Calculated properties

With PBEsol + a Boltzmann size-effect model, we obtain for Cu2Cd Laves phase (No. 194) (averaged over orientations, single crystal with fully diffuse surfaces) (remark: not checked against measurements; its bulk resistivity comes from a calculation that missed its lab check) a thin-film resistivity at 295 K (5 nm thick) of 15.7 μΩ cm, a thin-film resistivity at 295 K (10 nm thick) of 11.5 μΩ cm, a thin-film resistivity at 295 K (20 nm thick) of 9.13 μΩ cm and a thin-film resistivity at 295 K (50 nm thick) of 7.67 μΩ cm.
Calculations on CaC2-type YC2 ((110) top surface, current along [1-11], single crystal with fully diffuse surfaces) with r²SCAN + a Boltzmann size-effect model (remark: not checked against measurements; its bulk resistivity comes from a calculation that missed its lab check) yield a thin-film resistivity at 295 K (5 nm thick) of 19.6 μΩ cm, a thin-film resistivity at 295 K (10 nm thick) of 16.3 μΩ cm and a thin-film resistivity at 295 K (20 nm thick) of 14.7 μΩ cm.
Calculations on C40 TaSi2 (P6222) (averaged over orientations, single crystal with fully diffuse surfaces) with PBEsol + a Boltzmann size-effect model (remark: not checked against measurements; its bulk resistivity comes from a calculation that missed its lab check) yield a thin-film resistivity at 295 K (5 nm thick) of 55.1 μΩ cm, a thin-film resistivity at 295 K (10 nm thick) of 44.6 μΩ cm, a thin-film resistivity at 295 K (20 nm thick) of 39.1 μΩ cm and a thin-film resistivity at 295 K (50 nm thick) of 35.9 μΩ cm.
With r²SCAN + a Boltzmann size-effect model, we obtain for SrAg2Si2 (No. 139) ((110) top surface, current along [1-11], single crystal with fully diffuse surfaces) (remark: not checked against measurements; its bulk resistivity comes from a calculation that missed its lab check) a thin-film resistivity at 295 K (5 nm thick) of 20.9 μΩ cm, a thin-film resistivity at 295 K (10 nm thick) of 15.0 μΩ cm and a thin-film resistivity at 295 K (20 nm thick) of 11.8 μΩ cm.
Calculations on RuSb (No. 62) ((110) top surface, current in that plane and perpendicular to [001], single crystal with fully diffuse surfaces) with r²SCAN + a Boltzmann size-effect model (remark: not checked against measurements; its bulk resistivity comes from a calculation that missed its lab check) yield a thin-film resistivity at 295 K (5 nm thick) of 95.9 μΩ cm, a thin-film resistivity at 295 K (10 nm thick) of 86.6 μΩ cm and a thin-film resistivity at 295 K (20 nm thick) of 82.2 μΩ cm.
Calculations on CsCl-type NiAl (averaged over orientations, single crystal with fully diffuse surfaces) with RPBE + a Boltzmann size-effect model (remark: not checked against measurements; its bulk resistivity comes from a calculation that missed its lab check) yield a thin-film resistivity at 295 K (5 nm thick) of 13.8 μΩ cm, a thin-film resistivity at 295 K (10 nm thick) of 10.2 μΩ cm, a thin-film resistivity at 295 K (20 nm thick) of 8.20 μΩ cm and a thin-film resistivity at 295 K (50 nm thick) of 6.86 μΩ cm.
Calculations on LiPt7 (No. 225) ((001) top surface, current along [110], single crystal with fully diffuse surfaces) with r²SCAN + a Boltzmann size-effect model (remark: not checked against measurements; its bulk resistivity comes from a calculation that missed its lab check) yield a thin-film resistivity at 295 K (5 nm thick) of 16.6 μΩ cm, a thin-film resistivity at 295 K (10 nm thick) of 14.0 μΩ cm and a thin-film resistivity at 295 K (20 nm thick) of 12.5 μΩ cm.
Calculations on damiaoite (PtIn2) ((110) top surface, current along [1-10], single crystal with fully diffuse surfaces) with r²SCAN + a Boltzmann size-effect model (remark: not checked against measurements; its bulk resistivity comes from a calculation that missed its lab check) yield a thin-film resistivity at 295 K (5 nm thick) of 11.2 μΩ cm, a thin-film resistivity at 295 K (10 nm thick) of 8.75 μΩ cm and a thin-film resistivity at 295 K (20 nm thick) of 7.26 μΩ cm.
With r²SCAN + a Boltzmann size-effect model, we obtain for epsilon-Cu3Sn (No. 59) ((001) top surface, current along [100], single crystal with fully diffuse surfaces, with the a axis shorter than b) (remark: not checked against measurements; its bulk resistivity comes from a calculation that missed its lab check) a thin-film resistivity at 295 K (5 nm thick) of 12.8 μΩ cm, a thin-film resistivity at 295 K (10 nm thick) of 9.30 μΩ cm and a thin-film resistivity at 295 K (20 nm thick) of 7.33 μΩ cm.
With r²SCAN + a Boltzmann size-effect model, we obtain for Pt2Al3 (No. 164) ((10-11) top surface, current along [-12-10], single crystal with fully diffuse surfaces) (remark: not checked against measurements; its bulk resistivity comes from a calculation that missed its lab check) a thin-film resistivity at 295 K (5 nm thick) of 16.1 μΩ cm, a thin-film resistivity at 295 K (10 nm thick) of 11.2 μΩ cm and a thin-film resistivity at 295 K (20 nm thick) of 8.30 μΩ cm.
With r²SCAN + a Boltzmann size-effect model, we obtain for β-WB (Cmcm) ((100) top surface, current along [001], single crystal with fully diffuse surfaces) (remark: not checked against measurements; its bulk resistivity comes from a calculation that missed its lab check) a thin-film resistivity at 295 K (5 nm thick) of 16.9 μΩ cm, a thin-film resistivity at 295 K (10 nm thick) of 13.8 μΩ cm and a thin-film resistivity at 295 K (20 nm thick) of 12.2 μΩ cm.
With r²SCAN + a Boltzmann size-effect model, we obtain for LaPd (No. 63) (averaged over orientations, single crystal with fully diffuse surfaces) (remark: not checked against measurements; its bulk resistivity comes from a calculation that missed its lab check) a thin-film resistivity at 295 K (5 nm thick) of 36.7 μΩ cm, a thin-film resistivity at 295 K (10 nm thick) of 30.0 μΩ cm, a thin-film resistivity at 295 K (20 nm thick) of 26.7 μΩ cm and a thin-film resistivity at 295 K (50 nm thick) of 24.9 μΩ cm.
With PBEsol + a Boltzmann size-effect model, we obtain for SrNi2Ge (P63/mmc) (averaged over orientations, single crystal with fully diffuse surfaces) (remark: not checked against measurements; its bulk resistivity comes from a calculation that missed its lab check) a thin-film resistivity at 295 K (5 nm thick) of 70.4 μΩ cm, a thin-film resistivity at 295 K (10 nm thick) of 51.0 μΩ cm, a thin-film resistivity at 295 K (20 nm thick) of 40.7 μΩ cm and a thin-film resistivity at 295 K (50 nm thick) of 34.7 μΩ cm.
With r²SCAN + a Boltzmann size-effect model, we obtain for NiB (No. 63) ((011) top surface, current along [100], single crystal with fully diffuse surfaces) (remark: not checked against measurements; its bulk resistivity comes from a calculation that missed its lab check) a thin-film resistivity at 295 K (5 nm thick) of 31.0 μΩ cm, a thin-film resistivity at 295 K (10 nm thick) of 21.4 μΩ cm and a thin-film resistivity at 295 K (20 nm thick) of 16.2 μΩ cm.
Calculations on Heusler Ni2HfAl (No. 225) (averaged over orientations, single crystal with fully diffuse surfaces) with RPBE + a Boltzmann size-effect model (remark: not checked against measurements; its bulk resistivity comes from a calculation that missed its lab check) yield a thin-film resistivity at 295 K (5 nm thick) of 46.8 μΩ cm, a thin-film resistivity at 295 K (10 nm thick) of 41.2 μΩ cm, a thin-film resistivity at 295 K (20 nm thick) of 38.6 μΩ cm and a thin-film resistivity at 295 K (50 nm thick) of 37.1 μΩ cm.
Calculations on CaCu2Ge2 (No. 139) (averaged over orientations, single crystal with fully diffuse surfaces) with RPBE + a Boltzmann size-effect model (remark: not checked against measurements; its bulk resistivity comes from a calculation that missed its lab check) yield a thin-film resistivity at 295 K (5 nm thick) of 24.6 μΩ cm, a thin-film resistivity at 295 K (10 nm thick) of 18.5 μΩ cm, a thin-film resistivity at 295 K (20 nm thick) of 15.1 μΩ cm and a thin-film resistivity at 295 K (50 nm thick) of 13.1 μΩ cm.